Computed values

Calculations on the aqueous oxidation of the Si-Si bond of SiH2F-SiH3 (a cluster model of silicon) by HO2⁻ (3 further explicit waters, etchant at 1 mol/L, multistep oxidation) with DLPNO-CCSD(T)/CBS//B3LYP-D4 plus ωB97M-V/SMD solvation (remark: this method missed its lab check; no saddle was found, so a constrained structure stands in for it; in ωB97M-V/SMD it lies below a neighboring minimum, so is no barrier from that side) yield a first transition-state free energy referenced to the reactants at infinite separation (silicon–oxygen bond formation, 25 °C) of 16.0 kJ/mol.
With r2SCAN-D4/SMD//B3LYP-D4, we obtain for phosphorus–oxygen bond rupture in a cluster model of P2O5–SiO2 glass, PO(OH)2-OSi(OH)3, through acid hydrolysis with the H3O⁺ ion in aqueous media (3 further explicit waters, etchant at 1 mol/L, associative path) (remark: this method missed its lab check; in ωB97M-V/SMD it lies below a neighboring minimum, so is no barrier from that side; probably too high, as the hydronium must stay beside the bond) a ΔG_TS1 referenced to the separate reactants (P–O bond making and H transfer, T = 25 °C) of 98.7 kJ/mol.
With ωB97M-V/SMD//B3LYP-D4, we obtain for attack by HF(aq) on the SiON model cluster SiF3-OSi(NH2)3 with rupture of the Si–O bond (3 further explicit waters, etchant at 1 mol/L, associative path) (remark: this method missed its lab check; no saddle was found, so a constrained structure stands in for it; in ωB97M-V/SMD it lies below a neighboring minimum, so is no barrier from that side) a first transition-state free energy referenced to the reactants at infinite separation (silicon–oxygen bond formation, 25 °C) of 10.1 kJ/mol.
Calculations on the breaking of the Si-N bond by HF2⁻(aq) in SiN_x modeled as the cluster SiF3-N(SiH3)2 (3 further explicit waters, etchant at 1 mol/L, associative path) with ωB97M-V/SMD//B3LYP-D4 (remark: this method missed its lab check; in ωB97M-V/SMD it lies below a neighboring minimum, so is no barrier from that side) yield a ΔG_TS1 referenced to the separate reactants (Si–F bond making and H transfer, T = 25 °C) of 22.1 kJ/mol.
With r2SCAN-D4/SMD//B3LYP-D4, we obtain for the reaction of the OH⁻ ion with Si(GeH3)2F-H (a cluster model of SiGe) in water that breaks the Si-H bond (3 further explicit waters, etchant at 1 mol/L, associative path) (remark: this method missed its lab check; in ωB97M-V/SMD it lies below a neighboring minimum, so is no barrier from that side) a G_rel of the 1st TS (Si–O formation with 2-fold H transfer, 25 °C, separated reactants as reference) of 28.8 kJ/mol.
Calculations on the aqueous cleavage of the Si-O bond of Si(CH(CH3)2)(OH)2-OSiH3 (a cluster model of a low-k film or a silane's monolayer) by acid hydrolysis with H3O⁺ (3 further explicit waters, etchant at 1 mol/L, associative path) with PBE0-D3(BJ)/SMD//B3LYP-D4 (remark: this method missed its lab check; in ωB97M-V/SMD it lies below a neighboring minimum, so is no barrier from that side; probably too high, as the hydronium must stay beside the bond) yield a G_rel of the 1st TS (Si–O formation with 2-fold H transfer, 25 °C, separated reactants as reference) of 94.4 kJ/mol and a ΔG_TS2 (Si-O breaking + H transfer, T = 25 °C, relative to the free reactants) of 91.6 kJ/mol.
Calculations on Si-Ge bond oxidation in SiGe (modeled as a SiH2(OH)-Ge(GeH3)3 cluster) by peracetic acid (PAA) in aqueous solution (3 further explicit waters, etchant at 1 mol/L, multistep oxidation) with PBE0-D3(BJ)/SMD//B3LYP-D4 (remark: this method missed its lab check; in ωB97M-V/SMD it lies below a neighboring minimum, so is no barrier from that side) yield a ΔG_TS1 referenced to the separate reactants (Si–O bond making and H transfer, T = 25 °C) of 62.7 kJ/mol and a Gibbs energy ΔG at 25 °C of transition state 2 (2 hydrogen transfers) referenced to infinitely separated reactants of 55.1 kJ/mol.
With PBE0-D3(BJ)/SMD//B3LYP-D4, we obtain for the oxidation of the Ge–Si bond in Ge(OSiH3)(SiH3)2-SiH3 (a cluster model of SiGe beneath its native oxide) by HO2⁻ in aqueous solution (3 further explicit waters, etchant at 1 mol/L, multistep oxidation) (remark: this method missed its lab check; no saddle was found, so a constrained structure stands in for it) a first transition-state free energy referenced to the reactants at infinite separation (germanium–oxygen bond formation, 25 °C) of 25.7 kJ/mol.
With ωB97M-V/SMD//B3LYP-D4, we obtain for Ge cluster model Ge(GeH3)3-GeH3 undergoing Ge-Ge oxidation by HO2⁻ in water (3 further explicit waters, etchant at 1 mol/L, multistep oxidation) (remark: this method missed its lab check; no saddle was found, so a constrained structure stands in for it) a Gibbs energy at 25 °C of transition state 1 (Ge–O formation with Ge–Ge scission) with respect to the infinitely separated reactants of 71.8 kJ/mol.
Calculations on the aqueous cleavage of the Si-O bond of SiH(OH)2-OSiH3 (a cluster model of hydrogen silsesquioxane) by water (helped by H3PO4) (3 further explicit waters, etchant at 1 mol/L, associative path) with PBE0-D3(BJ)/SMD//B3LYP-D4 (remark: this method missed its lab check; in ωB97M-V/SMD it lies below a neighboring minimum, so is no barrier from that side) yield a first transition-state free energy referenced to the reactants at infinite separation (silicon–oxygen bond formation, 25 °C) of 55.0 kJ/mol, a free energy of the hydrogen-transfer transition state TS2 with respect to the isolated reactants at 25 °C of 71.5 kJ/mol and a relative Gibbs energy of TS3 (Si-O scission and H transfer, 25 °C, separated reactants = 0) of 68.8 kJ/mol.
With PBE0-D3(BJ)/SMD//B3LYP-D4, we obtain for the aqueous oxidation of the Si-H bond of Si(OSiH3)3-H (a cluster model of silicon's native oxide) by H2O2 with HCl (3 further explicit waters, etchant at 1 mol/L, its parts already together, multistep oxidation) (remark: this method missed its lab check; in ωB97M-V/SMD it lies below a neighboring minimum, so is no barrier from that side) a ΔG_TS1 referenced to the separate reactants (Si–O bond making and H transfer, T = 25 °C) of 82.5 kJ/mol.
Calculations on the aqueous cleavage of the Si-N bond of Si(SiH3)(NH2)2-NHSiH3 (a cluster model of silicon-rich nitride) by HF with H3O⁺ (3 further explicit waters, etchant at 1 mol/L, its parts already together, associative path) with ωB97M-V/SMD//B3LYP-D4 (remark: this method missed its lab check; in ωB97M-V/SMD it lies below a neighboring minimum, so is no barrier from that side) yield a first transition-state free energy referenced to the reactants at infinite separation (silicon–fluorine bond formation, 25 °C) of -22.7 kJ/mol and a relative Gibbs energy of the third transition state (hydrogen transfer, 25 °C, separated reactants = 0) of -70.1 kJ/mol.
With LC-ωPBE-D3(BJ)/SMD//B3LYP-D4, we obtain for the aqueous cleavage of the Si-F bond of SiH3-F by OH⁻ (3 further explicit waters, etchant at 1 mol/L, associative path) (remark: this method missed its lab check; no saddle was found, so a constrained structure stands in for it; in ωB97M-V/SMD it lies below a neighboring minimum, so is no barrier from that side) a ΔG_TS1 referenced to the separate reactants (Si–O bond making and H transfer, T = 25 °C) of 30.6 kJ/mol.
With PBE0-D3(BJ)/SMD//B3LYP-D4, we obtain for the aqueous cleavage of the Si-O bond of SiF3-OSi(OH)3 (a cluster model of SiO2) by H2PO4⁻ (3 further explicit waters, etchant at 1 mol/L, associative path) (remark: this method missed its lab check; no saddle was found, so a constrained structure stands in for it) a first transition-state free energy referenced to the reactants at infinite separation (silicon–oxygen bond formation, 25 °C) of -2.9 kJ/mol.
With r2SCAN-D4/SMD//B3LYP-D4, we obtain for the aqueous cleavage of the Si-O bond of Si(OSiH3)2(SiH3)-OSiH3 (a cluster model of silicon's native oxide) by acid hydrolysis with H3O⁺ (3 further explicit waters, etchant at 1 mol/L, associative path) (remark: this method missed its lab check; in ωB97M-V/SMD it lies below a neighboring minimum, so is no barrier from that side; probably too high, as the hydronium must stay beside the bond) a ΔG_TS1 referenced to the separate reactants (Si–O bond making and H transfer, T = 25 °C) of 91.8 kJ/mol.
Calculations on Si-Si cleavage by HF2⁻(aq) in SiGe modeled as the SiH2(OH)-Si(SiH3)2GeH3 cluster (3 further explicit waters, etchant at 1 mol/L, associative path) with ωB97M-V/SMD//B3LYP-D4 (remark: this method missed its lab check; no saddle was found, so a constrained structure stands in for it) yield a G_rel of the 1st TS (Si–O formation with 2-fold H transfer, 25 °C, separated reactants as reference) of 74.7 kJ/mol.